Calculated properties

Si vacancy near the interface of SiO$_{2}$ on the (11-20) face of 4H-SiC, on the 4H-SiC side, 6.8 Å from interface 1, site with 4 C nearest neighbors by DFT-HSE06 (remark: one site in one model) => net spin magnetic moment in charge state -1 3 Bohr magnetons, minimum C–C distance across the vacancy (q = -1) 3.31 Å, max. Hirshfeld spin per atom (C, q = -1) 0.49 Bohr magnetons